DFT results

transition-state theory on r²SCAN+rVV10 run on bare TiN(100), MoOF4 adsorbed on a full inhibitor layer of acetylacetone (enol) (bound by Hacac → C5H7O2* + ½ H2; 3.4 per nm²), 1.78 nm² cell, gas at 10 Pa (remark: not checked against measurements; each molecule is taken to wait as the bound ion; its electronic state is in doubt; the adsorbed precursor is ionized, so this holds only at about one per cell; with estimated vibrations) finished: base-10 logarithm of the equilibrium fractional coverage of the intact adsorbate at 400 °C, without reactions = 0.0
transition-state theory on r²SCAN+rVV10 run on clean ruthenium (0001) surface, acetic acid adsorbed, A = 1.01 nm², P = 10 Pa finished: base-10 logarithm of the equilibrium fractional coverage of the intact adsorbate at 250 °C, without reactions = -2.1
transition-state theory on rev-vdW-DF2//r²SCAN+rVV10 run on clean tungsten (110) surface, MoCl5 adsorbed on a full inhibitor layer of C6H6 (bound by C6H6 → C6H5* + ½ H2; 2.7 per nm²), A = 1.48 nm², P = 10 Pa (remark: not checked against measurements; each molecule is taken to wait as the bound ion; it binds more strongly between the inhibitors; the adsorbed precursor is ionized, so this holds only at about one per cell; with estimated vibrations) finished: base-10 logarithm of the equilibrium fractional coverage of the intact adsorbate at 400 °C, without reactions = -3.0
transition-state theory on ωB97M-V//r²SCAN+rVV10 run on a-SiO2 (4.1 OH/nm²), MoO2Cl2 adsorbed on a full inhibitor layer of (diethylamino)trimethylsilane (bound by SiMe3(NEt2) + H* → SiC3H9* + C4H11N; 2.8 per nm²), less one molecule per cell,, A = 1.45 nm², P = 10 Pa (remark: not checked against measurements; one patch of a glass that a learned potential made; the slab has a lower form; with estimated vibrations) finished: base-10 logarithm of the equilibrium fractional coverage of the intact adsorbate at 400 °C, without reactions = -8.7
transition-state theory on HSE06-D3(BJ)//r²SCAN+rVV10 run on a-TiO2 (4.1 OH/nm²), bis(ethylcyclopentadienyl)ruthenium adsorbed on a full inhibitor layer of trimethoxy(propyl)silane (bound by Si(nPr)(OMe)3 + H* → SiC5H13O2* + CH4O; 2.0 per nm²), less one molecule per cell,, A = 1.46 nm², P = 10 Pa (remark: not checked against measurements; one patch of a glass that a learned potential made; with estimated vibrations) finished: base-10 logarithm of the equilibrium fractional coverage of the intact adsorbate at 250 °C, without reactions = -4.6
transition-state theory on rev-vdW-DF2//r²SCAN+rVV10 run on bare C54 TiSi2(001) surface, tetrakis(ethylmethylamido)hafnium adsorbed, A = 1.57 nm², P = 10 Pa (remark: not checked against measurements; includes a rearrangement of the surface; the slab has a lower form) finished: base-10 logarithm of the equilibrium fractional coverage of the intact adsorbate at 250 °C, without reactions = 0.0
transition-state theory on r²SCAN+rVV10 run on bare tetragonal W2N(001), of the β-Mo2N type, MoO2Cl2 adsorbed, A = 1.46 nm², P = 10 Pa (remark: not checked against measurements; the slab has a lower form) finished: base-10 logarithm of the equilibrium fractional coverage of the intact adsorbate at 250 °C, without reactions = 0.0
transition-state theory on r²SCAN+rVV10 run on amorphous Si3N4 with surface densities of 4.3 NH2 and 4.3 NH per nm², Hf(NO3)4 adsorbed, A = 1.16 nm², P = 10 Pa (remark: not checked against measurements; one patch of a glass that a learned potential made; the slab has a lower form) finished: base-10 logarithm of the equilibrium fractional coverage of the intact adsorbate at 250 °C, without reactions = 0.0
transition-state theory on r²SCAN+rVV10 run on adsorbate-free amorphous Al2O3, MoO2Cl2 adsorbed on a full inhibitor layer of (dimethylamino)trimethylsilane (bound by SiMe3(NMe2) → SiC4H12N* + CH3*; 0.9 per nm²), A = 1.11 nm², P = 10 Pa (remark: not checked against measurements; one patch of a glass that a learned potential made; with estimated vibrations) finished: base-10 logarithm of the equilibrium fractional coverage of the intact adsorbate at 400 °C, without reactions = -2.0
transition-state theory on HSE06-D3(BJ)//r²SCAN+rVV10 run on a-HfO2 (6.7 OH/nm²), bis(ethylcyclopentadienyl)ruthenium adsorbed on a full inhibitor layer of 3-hexyne (bound by hexyne + H* → C6H11*; 2.5 per nm²), less one molecule per cell,, A = 1.19 nm², P = 10 Pa (remark: not checked against measurements; crowded by its periodic images; one patch of a glass that a learned potential made; with estimated vibrations) finished: base-10 logarithm of the equilibrium fractional coverage of the intact adsorbate at 250 °C, without reactions = -4.3
transition-state theory on rev-vdW-DF2//r²SCAN+rVV10 run on clean molybdenum (110) surface, Mo(CO)6 adsorbed on a full inhibitor layer of butylphosphonic acid (bound by BuPO3H2 → PC4H10O3* + ½ H2; 5.9 per nm²), A = 1.54 nm², P = 10 Pa (remark: not checked against measurements; its electronic state is in doubt; with estimated vibrations) finished: base-10 logarithm of the equilibrium fractional coverage of the intact adsorbate at 250 °C, without reactions = -10.6
transition-state theory on optB88-vdW//r²SCAN+rVV10 run on clean copper (111) surface, (cyclopentadienyl)tris(dimethylamido)hafnium adsorbed on a full inhibitor layer of pyrrole (bound by pyrrole → C4H4N* + ½ H2; 4.0 per nm²), less one molecule per cell,, A = 1.48 nm², P = 10 Pa (remark: not checked against measurements; with estimated vibrations) finished: base-10 logarithm of the equilibrium fractional coverage of the intact adsorbate at 250 °C, without reactions = -3.6